First-principles data

With DFT (PBEsol), we obtain for interstitial B at the (112)[1-10] symmetric tilt grain boundary in C11b MoSi2 (1.22 solute atoms per nm²) (remark: not checked against measurements) a segregation energy at the most favorable site relative to the corresponding bulk MoSi2 site, negative if segregating of -1.48 eV.